O₃ on O-precovered Ir(111) (quarter monolayer, fcc hollows, 2×2 periodicity), coverage 0.98 per nm², reacted: split into O2 (on Ir) and O (on Ir), 1 O-O bond opened by r2SCAN+rVV10 (remark: not checked against measurements; other products may be lower) → E_ads for reactive adsorption from the gas phase (negative if exothermic) -4.63 eV
HfCp2Me2 adsorbed on Si(100)-(2×1), with one Cl on each dimer atom, coverage 0.85 per nm², reacted: split into HfC11H13Cl (with Cl from the surface, unbound) and CH3 (on Si), 1 Hf-C bond opened by ωB97M-V//r2SCAN+rVV10 (remark: not checked against measurements; other products may be lower) → E_ads for reactive adsorption from the gas phase (negative if exothermic) -2.05 eV
HCl on amorphous Si₃N₄ (4.3 NH₂ and 4.3 NH per nm²), coverage 0.86 per nm², reacted: split into Cl (unbound) and H (on N), 1 Cl-H bond opened by ωB97M-V//r2SCAN+rVV10 (remark: not checked against measurements; one small patch, and a learned potential made the glass; the surface is metastable, as it has a lower form; other products may be lower) → E_ads for reactive adsorption from the gas phase (negative if exothermic) -1.34 eV
MoOCl₄/amorphous SiO₂ adsorption system, dried surface with strained, exposed silicon and 1.4 free OH per nm², coverage 0.69 per nm², reacted: its Mo on 1 O, its O on 1 Si, inserted into a surface bond, and in the surface 1 Si-O bond opened by ωB97M-V//r2SCAN+rVV10 (remark: the same calculation in r2SCAN+rVV10 missed its lab check; one small patch, and a learned potential made the glass; the surface is metastable, as it has a lower form; other products may be lower) → E_ads for reactive adsorption from the gas phase (negative if exothermic) -1.17 eV
Hf(NMe2)4 adsorbed on bare TiN(111), ending in Ti, coverage 0.68 per nm², reacted: split into HfC8H23N4 (on Ti) and H (on Ti), 2 C-H bonds opened and 1 Hf-H bond formed by vdW-DF2 (remark: the same calculation in r2SCAN+rVV10 missed its lab check; other products may be lower) → E_ads for reactive adsorption from the gas phase (negative if exothermic) -5.08 eV
AlMe3 adsorbed on amorphous Al2O3 with 7.2 OH per nm², coverage 0.90 per nm², reacted: split into AlC2H6 (on O) and CH3 (on Al), 1 Al-C bond opened by ωB97M-V//r2SCAN+rVV10 (remark: not checked against measurements; one small patch, and a learned potential made the glass; counts from the monomer, though the vapour can be largely dimers; the surface is metastable, as it has a lower form; other products may be lower) → E_ads for reactive adsorption from the gas phase (negative if exothermic) -2.05 eV
SiH₂Cl₂ adsorbed at the bare (1̄11) face of monoclinic ZrO₂, coverage 0.75 per nm², reacted: split into SiH2Cl (on O and Zr) and Cl (on Zr), 1 Si-Cl bond opened by ωB97M-V//r2SCAN+rVV10 (remark: not checked against measurements; other products may be lower) → E_ads for reactive adsorption from the gas phase (negative if exothermic) -2.89 eV
MoF₆ adsorbed at the bare (1̄11) face of monoclinic HfO₂, coverage 0.76 per nm², reacted: split into MoF5 (on Hf and O) and F (on Hf), 1 Mo-F bond opened by rev-vdW-DF2//r2SCAN+rVV10 (remark: not checked against measurements; other products may be lower) → E_ads for reactive adsorption from the gas phase (negative if exothermic) -2.71 eV
Ga(NMe2)3 adsorbed on hydroxylated β-Ga2O3(010), with 5.8 terminal OH and 5.8 bridging OH per nm², coverage 0.73 per nm², reacted: GaC6H19N3 (with H from the surface, on Ga and O) by rev-vdW-DF2//r2SCAN+rVV10 (remark: not checked against measurements; counts from the monomer, though the vapour can be largely dimers; other products may be lower) → E_ads for reactive adsorption from the gas phase (negative if exothermic) -2.32 eV
ZrCp(NMe2)3 adsorbed on hydroxylated anatase TiO2(001), with 4.7 terminal OH per nm², coverage 0.78 per nm², reacted: ZrC11H24N3 (with H from the surface, on O) by RPBE-D3//r2SCAN+rVV10 (remark: not checked against measurements; the real surface's reconstruction is left out; other products may be lower) → E_ads for reactive adsorption from the gas phase (negative if exothermic) -2.13 eV
H2S adsorbed on hydroxylated wurtzite ZnO(10-10), with 3.0 terminal OH, 3.0 bridging OH and 3.0 H2O per nm², coverage 0.75 per nm², reacted: split into SH (on Zn) and H (on O), 1 S-H bond opened by ωB97M-V//r2SCAN+rVV10 (remark: not checked against measurements; other products may be lower) → E_ads for reactive adsorption from the gas phase (negative if exothermic) -0.61 eV
HBr bound to hydroxylated bixbyite-phase In₂O₃(111), areal density of bridging OH 3.4/nm², coverage 0.56 per nm², reacted: split into Br (on In) and H (on O), 1 Br-H bond opened by ωB97M-V//r2SCAN+rVV10 (remark: not checked against measurements; other products may be lower) → E_ads for reactive adsorption from the gas phase (negative if exothermic) -2.21 eV
O₃ on clean Ti(0001), coverage 0.84 per nm², reacted: split into 3 × O (on Ti), 2 O-O bonds opened by r2SCAN+rVV10 (remark: this method missed its lab check; the slab's magnetism is unchecked; the slab's magnetism is probably much exaggerated) → E_ads for reactive adsorption from the gas phase (negative if exothermic) -19.88 eV
HI on clean W(110), coverage 0.88 per nm², reacted: split into I (on W) and H (on W), 1 I-H bond opened by r2SCAN+rVV10 (remark: this method missed its lab check; other products may be lower) → E_ads for reactive adsorption from the gas phase (negative if exothermic) -3.63 eV
SF₆ on clean Ta(110), coverage 0.81 per nm², reacted: split into SF (on Ta) and 5 × F (on Ta), 5 S-F bonds opened by rev-vdW-DF2 (remark: the same calculation in r2SCAN+rVV10 missed its lab check; other products may be lower) → E_ads for reactive adsorption from the gas phase (negative if exothermic) -15.52 eV
F₂ on defective single-layer MoS₂ (unsupported), with 1 in 16 S sites of the top S layer vacant, coverage 0.72 per nm², reacted: split into 2 × F (on Mo), 1 F-F bond opened by rev-vdW-DF2//r2SCAN+rVV10 (remark: not checked against measurements) → E_ads for reactive adsorption from the gas phase (negative if exothermic) -4.74 eV